compound, symmetry, system, theory, remark, result
ScGe2SbTe5, P3m1, +3% shear strain between [1-100] and [0001], rVV10, -, hole effective mass (harmonic mean over directions) 0.165 m_e; total energy per atom referenced to zero strain 2.240 meV/atom; shear stress component 0.744 GPa
Hf2TeSeS2, -, sheet, DFT (LDA), -, hole effective mass (harmonic mean over directions) 0.196 m_e
HgCd3S3Se, "P3m1, trigonal", -, DFT-PBE, -, hole effective mass (harmonic mean over directions) 0.154 m_e; Hill shear modulus 16.26 GPa; VRH Young's modulus 44.00 GPa; elastic stiffness coefficient c11 73.50 GPa; elastic stiffness coefficient c12 42.20 GPa
Mg3SnGe2Si2N8, "P1, triclinic", -, DFT-PBE, doubtful, hole effective mass (harmonic mean over directions) 1.119 m_e
AgBiSeTe, "R3m, rhombohedral", ε_biax = -2.4% in the (11-20) plane, DFT-PBEsol, -, hole effective mass (harmonic mean over directions) 0.249 m_e; total energy per atom referenced to zero strain 3.471 meV/atom; average of the two in-plane principal stresses (tension taken as positive) -0.653 GPa
Ta3VSe10, "Amm2, orthorhombic", -, DFT-r2SCAN, doubtful, hole effective mass (harmonic mean over directions) 0.724 m_e
Al4Se3S, P3m1, on the lattice of Ga4Se3S, r2SCAN+D3(BJ), -, hole effective mass (harmonic mean over directions) 0.486 m_e
SnSi6C7, R3m, +1% biaxial strain in the (0001) plane, DFT-PBEsol, -, hole effective mass (harmonic mean over directions) 0.617 m_e; total energy per atom referenced to zero strain 3.518 meV/atom; average of the two in-plane principal stresses (tension taken as positive) 5.066 GPa
GaB7N8, Imm2, -, GFN1-xTB (tight binding), -, hole effective mass (harmonic mean over directions) 1.811 m_e
In2PI, P-6m2, -, DFT-PBEsol, -, hole effective mass (harmonic mean over directions) 5.192 m_e
Pb2HfTiO6, Fm-3m, +2% biaxial strain in the (001) plane, DFT-PBE, -, hole effective mass (harmonic mean over directions) 0.430 m_e
MgZnO2, Cm, +1.5% uniaxial strain along [001], DFT-PBE, -, hole effective mass (harmonic mean over directions) 0.879 m_e; total energy per atom referenced to zero strain 0.997 meV/atom; uniaxial stress σ (positive in tension) 1.750 GPa
K2PtC2, "P-3m1, trigonal", "+3% strain along [11-20], no Poisson relaxation", DFT-PBE, doubtful, hole effective mass (harmonic mean over directions) 0.485 m_e
GaAl5Sb3As3, P3m1, -, DFT-r2SCAN, doubtful: the gap is so narrow that the bands may be inverted, hole effective mass (harmonic mean over directions) 0.218 m_e
SrC2N2Se2, "C2/c, monoclinic", -, DFT-PBEsol, doubtful, hole effective mass (harmonic mean over directions) 1.651 m_e
AlB2N3, R32, at 1 GPa, rVV10, -, hole effective mass (harmonic mean over directions) 0.930 m_e